First-principles data

4H-SiC in P63mc, Be on Si's site, 4H polytype, charge 0, spin 1, on the hexagonal site of Si, about Cs symmetry, nucleus: C with 4 Si at 1.89 to 1.91 Å, 3.01 Å from the atom with the most spin, mean of 2 alike by r²SCAN on HSE06 geometries (remark: in a test radical the isotropic part was over 25% off the all-electron value) -> isotropic HFCC for ¹³C 6.64 MHz, anisotropic ¹³C HFC A_aniso (A∥ = A_iso + 2A_aniso) 3.44 MHz
(110) facet of ZnF2, reaction Zn* + 2 F* + THF(g) → Zn vacancy + ZnF2(THF)(g) at a top Zn atom (originally bonded to 5 F), 1.65 nm² slab cell by ωB97M-V//r²SCAN+rVV10 (remark: not checked against measurements) -> overall reaction energy, normalised to the number of atoms removed 3.00 eV
C_Ga centre near the interface of Al2O3-capped GaN(0001), depth 5.9 Å in the GaN, Ga-polar (0001) face against Al2O3, interface 1 by TASK (remark: one site in one model; one charge is only metastable; the same calculation in HSE06 missed its lab check) -> trap energy ET − EV for the +2/+1 transition, with respect to the GaN valence band -0.22 eV, trap energy ET − EV for the 0/-1 transition, with respect to the GaN valence band 3.55 eV
a-Al2O3 (7.2 OH/nm²), C atom (bonded to 2 H, N and C) of intact adsorbed EtNH2, adsorption density 0.90 nm⁻² by r²SCAN on r²SCAN+rVV10 geometries (remark: one small patch, and a learned potential made the glass; the surface is metastable, as it has a lower form) -> Bader atomic charge q(C) in the electronic ground state 0.36 e, final-state partial charge on C from Bader analysis, including the charge of the core hole -0.76 e, number of electrons gained by the adsorbate on core-hole formation from Bader analysis, which overestimates the charge transfer 0.09
the gas-phase ligand exchange GeH3Cl + SiH4 → GeH4 + SiH3Cl by PW6B95-D3(BJ)//ωB97X-D3(BJ) (remark: not checked against measurements) -> ΔH_rxn at 298 K -19.6 kJ/mol
non-crystalline Ga-Zn oxide of metal composition Ga:Zn = 1:1, Ga atom (bonded to 4 O at 1.81 to 1.95 Å) (the lower in coupling of 2 such), non-defective cell, melt-quench realization 5 by r²SCAN with semicore states (remark: such values missed their lab check; a learned potential made the glass) -> ⁷¹Ga NMR quadrupolar coupling parameter C_Q -19.0 MHz
gaseous Ga(MeCp)Me, name: methyl(methylcyclopentadienyl)gallium by G0W0@ωB97X-D3(BJ)//ωB97X-D3(BJ) (remark: not checked against measurements) -> ionization energy of occupied level 13, counted from the highest, degenerate levels grouped 15.0 eV, ionization energy of occupied level 14, counted from the highest, degenerate levels grouped 16.5 eV, ionization energy of occupied level 15, counted from the highest, degenerate levels grouped 17.6 eV, ionization energy of occupied level 16, counted from the highest, degenerate levels grouped 17.8 eV, ionization energy of occupied level 17, counted from the highest, degenerate levels grouped 21.4 eV, ionization energy of occupied level 18, counted from the highest, degenerate levels grouped 22.0 eV
sinoite (Si2N2O), Sc_Si center, minimum-energy configuration at every charge state by DD-r²SCAN (remark: not checked against measurements) -> (+1/0) defect level above the top of the valence band 0.96 eV, pressure coefficient of ε(+1/0) − EV 17 meV/GPa, pressure coefficient of the (+1/0) transition level relative to the conduction band, as depth below the CBM 46 meV/GPa